Computed values

r2SCAN with semicore states gives a Zn atom (bonded to 4 O at 1.90 to 1.97 Å) in melt-quenched amorphous InGaZnO4 (quench rate 3 K/ps) (undefected host, quenched structure no. 2) (remark: such values missed their lab check; a learned potential made the glass) a ⁶⁷Zn quadrupole coupling constant (C_Q) of -13.6 MHz.